[r2SCAN ΔSCF] monoclinic HfO2, Pb_Hf defect, charge -2, atom: Pb with 7 O at 2.25 to 2.55 Å, part of the defect (remark: such values missed their lab check, which had only other elements; the frozen core may make Pb's shifts too large): Pb 4f BE shift referenced to the lead-on-hafnium defect with charge 0 = -1.77 eV, Pb 4f BE shift due to initial-state effects, relative to the Pb-on-Hf defect at q = 0 = -2.01 eV, core-hole screening contribution to the Pb 4f binding-energy shift with respect to substitutional Pb_Hf with charge 0 = 0.24 eV
[optB88-vdW//rev-vdW-DF2] reaction Ti(CH3CH(CH2)CH3)Br3* → Ti(CH3C(CH2)CH3)Br3* + H* on Al-terminated γ-TiAl(110) (remark: this method puts whole depositions too far uphill): ΔE of reaction with adsorbates at infinite separation = 0.17 eV
[GGA-PBEsol] vacancy-compensated Pr-doped Pca2₁ HfO2, Pr on 12.5% of cation sites and vacancies on 3.12% of O sites, no applied stress, random alloy modelled by one Hf28Pr4O62 SQS, single-domain, axis convention: 1 the longest axis, 3 parallel to P on the fluorite-referenced branch (remark: not checked against measurements; the polar phase is strongly distorted): piezoelectric strain constant d33 = -0.5 pm/V, piezoelectric strain constant d31 = 0.2 pm/V, piezoelectric strain constant d32 = -1.3 pm/V, piezoelectric strain constant d15 = 3.9 pm/V, piezoelectric strain constant d24 = 9.7 pm/V, d33,f piezo coefficient of a clamped thin film (c-axis direction) = -0.95 pm/V
[PBEsol + Boltzmann transport with a constant mean free path] heazlewoodite (Ni3S2), r2SCAN-optimized geometry (remark: not checked against measurements): relative resistivity change in a transverse magnetic field (orbital effect, averaged over three axes, B times mean free path of 100 T nm) = 0.37 %, relative resistivity change in a transverse magnetic field (orbital effect, averaged over three axes, B times mean free path of 1000 T nm) = 18 %, orbital Δρ/ρ (B ∥ I, three-axis average, Bℓ = 100 T nm) = 0.094 %, orbital Δρ/ρ (B ∥ I, three-axis average, Bℓ = 1000 T nm) = 3.8 %
[B2GP-PLYP-D3(BJ)//ωB97X-D3(BJ)] gas-phase dissociative ionization e⁻ + Sn(CH2tBu)Cl3 → Sn(CH2tBu)Cl2⁺ + Cl + 2 e⁻ (remark: not checked against measurements): thermodynamic threshold (T = 0 K) = 11.04 eV
[PBEsol (partly with r2SCAN force constants) + T-matrix and Boltzmann transport] α-GaN, W_Ga defect, charge state +3, free-carrier scattering neglected, directionally averaged (remark: the same calculation in r2SCAN missed its lab check on dopants that give free carriers; the defect's scattering is probably a little low; from a small supercell, whose images affect the defect strongly): critical defect concentration for a 10% drop in κ_L at room temperature = 3.1e+18 per cm³, critical defect concentration for a 50% drop in κ_L at room temperature = 4.7e+19 per cm³
[ωB97M-V//r2SCAN+rVV10] α-cristobalite SiO2(101) with 4.9 single silanols per nm², reaction O-H* + SiMe3(OEt) → O-SiMe3* + EtOH (first ligand exchange), 1.63 nm² cell (remark: not checked against measurements): adsorption energy prior to reaction, negative for binding = -0.87 eV, net reaction energy including product desorption, from separated reactants to separated products = -0.47 eV, energy change from separated reactants to products still adsorbed on the surface = -1.33 eV, desorption energy E_des (gaseous product) = 0.86 eV
[r2SCAN+rVV10] polar orthorhombic (Pca21) ZrO2 with Ti on 6.25% of the cation sites, (111) film at -1% biaxial strain, one quasi-random Zr30Ti2O64 cell: Ti effective coordination number = 6.0, d_mean(Ti), bond length = 2.018 Å, Zr effective coordination number = 6.8, d_mean(Zr), bond length = 2.137 Å, O effective coordination number = 3.4, d_mean(O), bond length = 2.126 Å
[LC-ωPBE-D3(BJ)/SMD//B3LYP-D4] Si–O bond cleavage by H3PO4 in the low-k organosilicate cluster model Si(CH3)2(OH)-OSiH3 in aqueous solution, direct mechanism with no adduct intermediate, 3 additional explicit waters, etchant concentration 1 mol/L (remark: this method missed its lab check; the change with temperature is unreliable): decadic logarithm of the Eyring–Polanyi rate per bond in s⁻¹ at 80 °C with etchant at 1 mol dm⁻³ = -3.0, decadic logarithm of the Eyring–Polanyi rate per bond in s⁻¹ at 160 °C with etchant at 1 mol dm⁻³ = -2.1
[r2SCAN+rVV10] (2×1) Si(100) with H on every dimer atom, one each, after 0.8 nm⁻² of the H is displaced by Br, reaction H(surface) + HBr(g) → Br(surface) + H2(g), 1.18 nm² slab cell (remark: this method missed its lab check on metals): cumulative average reaction energy up to this coverage, starting from zero = -0.92 eV
[binary-encounter-Bethe (BEB) theory on Hartree-Fock orbitals with an ωB97M-V threshold] gaseous MnBr2, name: manganese dibromide (remark: not checked against measurements; its ionization threshold is unsure; Hartree-Fock's electronic state may differ from DFT's): total electron-impact ionization cross section at 12 eV = 0.468 Å², total electron-impact ionization cross section at 15 eV = 2.54 Å², total electron-impact ionization cross section at 20 eV = 5.40 Å², total electron-impact ionization cross section at 30 eV = 8.70 Å², total electron-impact ionization cross section at 50 eV = 10.9 Å², total electron-impact ionization cross section at 70 eV = 11.1 Å²
[DD-r2SCAN] β-Ga2O3 in C2/m, V_Ga defect, Ga site with 4 O ligands, mean bond length 1.84 Å, net spin moment 2 μB when the charge is -1 and 1 μB when it is -2, metastable geometry at charge -2 (remark: one charge is never the lowest (negative U); the host also self-traps holes; such values missed their lab check): E_em^vert (h⁺ capture, initial q = -2) = 1.71 eV, E_opt (vertical), hole photoionization to the valence band from charge -1 = 4.44 eV
[r2SCAN+rVV10//rev-vdW-DF2] reaction SiF2I(a) → SiFI(a) + F(a) on δ-Ni2Si(100), Ni termination, b < a < c axis convention (remark: not checked against measurements; a bond is so stretched that an adsorbate may be little more than its pieces; an adsorbate has partly split): ΔE of reaction with adsorbates at infinite separation = 0.64 eV
[LAK + defect scattering theory] VSi2 in P6222, off-center N on Si's site (remark: not checked against measurements; only the initial slope, as a whole at.% may add far less): average residual resistivity per at.% over crystal directions, dilute limit = 75.0 μΩ cm per at.%
[ωB97X-D3(BJ)] gas-phase reaction Al(CH3)3 + SiF(OH)(OSiH3)2 → Al(OSiF(OSiH3)2)(CH3)2 + CH4, second reactant: a molecular model of a silanol beside a fluoride; surface modeled: silica: length of the first reactant's aluminum–carbon bond undergoing reaction = 1.96 Å, MBO of the reacting Al–C bond in reactant 1 = 1.05, Hirshfeld stockholder charge of the first reactant's aluminum atom = 0.59 e, length of the reacting H–O bond in the second reactant = 0.96 Å, H–O Mayer bond order in the second reactant (reacting bond) = 0.93
[LAK on r2SCAN geometries] InGaZnO4 in a low-density amorphous state at 4.75 g/cm³, O atom (neighbours Zn at 2.03 Å (which has 5 O), In at 2.04 Å (4 O), In at 2.13 Å (5 O); 2.52 Å from the defect) at an O vacancy (charge +2; the missing O was bonded to 3 In; nearest metals In at 2.2 Å, In at 2.3 Å, In at 2.6 Å, Ga at 3.3 Å and Zn at 3.7 Å) (remark: such values missed their lab check; a learned potential made the glass; includes a lasting rearrangement of the glass): ¹⁷O quadrupole coupling C_Q (eQV_zz/h) = 6.04 MHz, EFG asymmetry parameter η = 0.43
[transition-state theory on r2SCAN+rVV10] bare W(110), HfI4 adsorbed on a full inhibitor layer of butanal (bound by butanal → C4H7O* + ½ H2; 4.0 per nm²), less one molecule per cell,, 1.48 nm² cell (remark: not checked against measurements; with estimated vibrations): activation energy of non-dissociative desorption at 250 °C (Arrhenius) = 1.87 eV, log10(A_des / s⁻¹) for molecular desorption at 250 °C = 18.8, log10(k_des/s⁻¹) for molecular desorption at 150 °C = -3.5, log10(k_des/s⁻¹) for molecular desorption at 250 °C = 0.7, log10(k_des/s⁻¹) for molecular desorption at 350 °C = 3.6
[B2GP-PLYP-D3(BJ)//ωB97X-D3(BJ)] gas-phase DI channel e⁻ + CF3CHFCHF2 → 2e⁻ + CF3CHFCHF⁺ + F, parent molecule: 1,1,1,2,3,3-hexafluoropropane (remark: this method's mean absolute error is over its lab check's limit): thermodynamic threshold (T = 0 K) = 13.91 eV
[LDA on r2SCAN+rVV10 geometries] capacitor stack at 0 V (film: wurtzite Al0.75Sc0.25N (0001), both electrodes: Ti-terminated TiB2 (0001)), 8 cation monolayers, alloy ordered with zigzag chains of the minor cation, misfit taken up by straining the AlB2-type TiB2, atomically abrupt interfaces, no domain walls (remark: the same calculation in HSE06 missed its lab check; the electrode is strained by up to 6.8%): Φ_n (P pointing away from the interface) = 0.96 eV, electron barrier height for polarization directed toward the interface = 1.32 eV, hole injection barrier at the electrode from which the polarization points away = 2.64 eV, hole barrier height for polarization directed toward the interface = 2.28 eV
[LAK + defect scattering theory] Ti5Si3 (titanium silicide) in P63/mcm, N_Si defect (remark: not checked against measurements; only the initial slope, as a whole at.% may add far less): average residual resistivity per at.% over crystal directions, dilute limit = 29.0 μΩ cm per at.%
[PW6B95-D3(BJ)//ωB97X-D3(BJ)] metathesis reaction SiCl4 + AlH3 → SiHCl3 + AlH2Cl in the gas phase (remark: not checked against measurements): singlet TS enthalpy at 298 K with respect to the isolated reactants (step 1 of 2) = -3.5 kJ/mol
[r2SCAN ΔSCF] amorphous InGaO_x (In/Ga = 1/5), Ga atom (with a share of the trapped electrons; neighbours O at 1.98, 2.04, 2.04 and 2.05 Å; nearest metal Ga at 2.56 Å; 1.64 Å from the defect) at an O vacancy (charge 0; the missing O was bonded to 3 Ga; nearest metals Ga at 1.5 Å, Ga at 1.6 Å, Ga at 2.3 Å, In at 3.1 Å and Ga at 3.4 Å) (remark: not checked against measurements; a learned potential made the glass): Ga 2p core-level binding energy shift relative to the Ga average in the defect-free film = -0.04 eV
[harmonic transition-state theory on optB88-vdW//rev-vdW-DF2] C2* → 2 C* on the Si-terminated CoSi2(111) surface (remark: the same calculation in rev-vdW-DF2 missed its lab check on barriers; the saddle has no imaginary mode on a rigid slab; the barrier may be too low, as DFT didn't follow the whole path): log10(k_f/s⁻¹) at 200 °C = -10.8, log10(k_f/s⁻¹) at 300 °C = -6.7, log10(k_f/s⁻¹) at 400 °C = -3.8
[PBEsol on rescaled r2SCAN geometries] Cu in Fm-3m, C_i-O_i defect pair, 108-site supercell, C–O distance 4.34 Å, no shared host neighbors, C coordinated by 6 Cu and O by 6 Cu (remark: not checked against measurements; may not be converged with the k-mesh): E_b (positive if bound) = 0.013 eV
[ωB97M-V//ωB97X-D3(BJ)] gas-phase fragmentation [GaH2F]⁺ (rearranged structure) → H⁺ + GaHF (remark: not checked against measurements): 0 K dissociation energy = 7.48 eV
[ωB97M-V//ωB97X-D3(BJ)] gaseous AlCl(NHtBu), name: (tert-butylamido)chloroaluminium: Al 3s character of the added electron's orbital in the geometry-optimised anion = 50 %, Al 3p character of the added electron's orbital in the geometry-optimised anion = 25 %, Cl 3p character of the added electron's orbital in the geometry-optimised anion = 9 %, N 2p character of the added electron's orbital in the geometry-optimised anion = 4 %, fraction of the relaxed anion's excess-electron orbital outside the occupied free-atom shells = 6 %, RMS radius of the excess-electron orbital in the relaxed anion = 2.0 Å
[harmonic transition-state theory on r2SCAN+rVV10//rev-vdW-DF2] elementary step Al(CH2CHCH2)Cl2* → Al(CH2CHCH2)Cl* + Cl* at the Al/Ni-terminated (110) surface of NiAl (remark: the same calculation in rev-vdW-DF2 missed its lab check on barriers): log10(k_f/s⁻¹) at 200 °C = 9.2, log10(k_f/s⁻¹) at 300 °C = 9.9, log10(k_f/s⁻¹) at 400 °C = 10.4, log10 of the backward rate constant in site⁻¹ s⁻¹ at 300 °C and unit coverages = 11.4, common logarithm of the reaction probability per molecule striking the surface from the gas at 300 °C = 0.0
[rev-vdW-DF2//r2SCAN+rVV10] amorphous Si3N4 with 4.3×10¹⁴ cm⁻² NH2 and 4.3×10¹⁴ cm⁻² NH, 1,3-dimethylimidazol-2-ylidene adsorbed, in-plane cell area 1.16 nm² (remark: not checked against measurements; one patch of a glass that a learned potential made; the slab has a lower form): adsorption energy for molecular (undissociated) adsorption, negative if favorable = -0.89 eV
[HSE06 (partly with r2SCAN force constants) + T-matrix and Boltzmann transport] monoclinic ZrO2 in P21/c, Sb_Zr defect, defects of charge +1 at 1 × 10²⁰ cm⁻³, no scattering by free electrons or holes (remark: the same calculation in r2SCAN missed its lab check on dopants that give free carriers; the host's anharmonic force constants fit less well than usual): mean rate of pure mass-difference scattering of phonons by defects at 1.5 THz = 0.060 ns⁻¹, mean rate of pure mass-difference scattering of phonons by defects at 2 THz = 0.22 ns⁻¹, mean rate of pure mass-difference scattering of phonons by defects at 3 THz = 2.0 ns⁻¹, mean rate of pure mass-difference scattering of phonons by defects at 4 THz = 8.0 ns⁻¹, mean rate of pure mass-difference scattering of phonons by defects at 6 THz = 8.9 ns⁻¹, mean rate of pure mass-difference scattering of phonons by defects at 8 THz = 7.4 ns⁻¹
[r2SCAN+rVV10] a single C adatom on Co(0001) (remark: this method missed its lab check on barriers): activation energy for adatom hopping along the easiest direction = 0.159 eV
[r2SCAN+rVV10] wurtzite-type Al0.67Sc0.33N(0001) capacitor with Ti-terminated TiN(111) electrodes at zero bias, 8 cation planes thick, ordered alloy with zigzag chains of the rarer cation, at -1% biaxial strain, rock-salt TiN strained to fit the film, abrupt single-domain model (remark: the same calculation in HSE06 missed its lab check; the electrode is strained by up to 6.5%): Φ_n (P pointing away from the interface) = 0.83 eV, electron barrier height for polarization directed toward the interface = 1.94 eV, hole injection barrier at the electrode from which the polarization points away = 2.69 eV, hole barrier height for polarization directed toward the interface = 1.58 eV
[transition-state theory on optB88-vdW//r2SCAN+rVV10] a-Ta2O5 slab with 4.7 surface OH per nm², reaction BuPO3H2 → O2P(OH)Bu* + H* (by O-H scission; BuPO3H2 = butylphosphonic acid), 1.27 nm² supercell, gas pressure 10 Pa (remark: r2SCAN+rVV10 missed its lab check on sticking probabilities; one patch of a glass that a learned potential made; the product can fall back, so it assumes a further step that takes 1 s; the slab has a lower form; with estimated vibrations): log10 of the site-normalised net rate (s⁻¹) at 150 °C, parallel reactions not considered = -3.2, log10 of the site-normalised net rate (s⁻¹) at 250 °C, parallel reactions not considered = -2.5, log10 of the site-normalised net rate (s⁻¹) at 350 °C, parallel reactions not considered = -2.0, log10 of the site-normalised net rate (s⁻¹) at 450 °C, parallel reactions not considered = -3.2